## orthorhombic SrLaPdAu (space group Amm2)
DFT (r2SCAN) results
average interband ε₂ between 800 and 2500 nm: 26